r2SCAN meta-GGA run on LiNb13O33 (C2/m, No. 12), +1.5% [100]/[010] shear strain (remark: doubtful: the cells may differ in a second way, such as a distortion that only some of them made, so their differences needn't come from the stated change) finished: directionally averaged hole effective mass (harmonic mean) = 7.732 m0, E(ε) − E(0) = 0.127 meV atom⁻¹
TM run on Pb4CdSe5 (I4/mmm) finished: directionally averaged hole effective mass (harmonic mean) = 0.242 m0, median energy of optical excitations = 2.714 eV
MVS run on Br4HgPbTl2 (C2/m, No. 12), -1.5% biaxial strain parallel to (100) finished: directionally averaged hole effective mass (harmonic mean) = 0.448 m0
DFT (PBEsol) run on MgHg2ZnTe4 (Pmm2), -3% uniaxial strain along [001], other dimensions held finished: directionally averaged hole effective mass (harmonic mean) = 0.109 m0, E(ε) − E(0) = 5.060 meV atom⁻¹, axial stress under uniaxial loading (tensile positive) = -1.641 GPa
DFT (PBEsol) run on AgSeO2F (P21/m) (remark: doubtful) finished: directionally averaged hole effective mass (harmonic mean) = 4.657 m0
r2SCAN meta-GGA run on kyanite (Al2O5Si) (P-1, No. 2), -1.2% biaxial strain parallel to (100) finished: directionally averaged hole effective mass (harmonic mean) = 2.256 m0, E(ε) − E(0) = 4.021 meV atom⁻¹, direction-averaged in-plane stress σ_ip (positive for tension) = -5.499 GPa
mBJ run on beta-NaFeO2-type GeN2Zn, +1% uniaxial strain parallel to [001] finished: directionally averaged hole effective mass (harmonic mean) = 0.702 m0
r2SCAN meta-GGA run on GeHgSe4Sr (Ama2, No. 40) finished: directionally averaged hole effective mass (harmonic mean) = 0.625 m0
DFT-LDA run on ZrSSe (Pmn21) finished: directionally averaged hole effective mass (harmonic mean) = 0.271 m0
rev-vdW-DF2 run on Ge2H2S3 (R-3, No. 148), -0.75% biaxial strain parallel to (0001) (remark: doubtful: two programs disagree under rev-vdW-DF2) finished: directionally averaged hole effective mass (harmonic mean) = 6.748 m0
r2SCAN+rVV10 run on C28H22O2S4 (P2_1/c, No. 14), at 0.5 GPa finished: directionally averaged hole effective mass (harmonic mean) = 1.401 m0
GAM run on CsAuBr2I (I4/mmm) finished: directionally averaged hole effective mass (harmonic mean) = 1.768 m0
DFT (PBEsol) run on B2GaLuO6 (R-3, No. 148), -3% biaxial strain parallel to (0001) finished: directionally averaged hole effective mass (harmonic mean) = 1.646 m0, E(ε) − E(0) = 22.15 meV atom⁻¹, direction-averaged in-plane stress σ_ip (positive for tension) = -11.88 GPa
DFT (PBEsol) run on IrNTe (P2_1/c, No. 14) (remark: doubtful) finished: directionally averaged hole effective mass (harmonic mean) = 0.475 m0
HSE06 hybrid DFT run on Li5PSe (P4/mmm, No. 123) (remark: doubtful) finished: directionally averaged hole effective mass (harmonic mean) = 0.440 m0
r2SCAN+rVV10 run on SrPbHf2O6 (Imm2) finished: directionally averaged hole effective mass (harmonic mean) = 1.791 m0